HSE06 hybrid DFT run on ordered In0.5Ga0.5P (R-3m) finished: calculated widest gap near the Fermi level = 0.605 eV, calculated gap between filled and empty levels = 0.605 eV; vs experiment: In0.5Ga0.5P (phase not stated): band gap 1.83 eV (p-type)